{"compound": "Ba4Sc3O10", "space_group": "I4/mmm", "system": "neutral Ba vacancy (9-fold site), 34-atom cell, from the pure elements", "method": "HSE06", "remark": "doubtful: it includes the strain energy of another functional's geometry", "E_f [eV]": 10.55}
{"compound": "Sn2Hf3Se5Te5", "space_group": "P1, #1", "system": "neutral V_Hf defect (site 3 of 3), 30 atoms per supercell, pure elements as reference", "method": "PET-OMAD-S (machine-learned potential)", "remark": "doubtful: it includes the strain energy of another functional's geometry", "E_f [eV]": 4.56}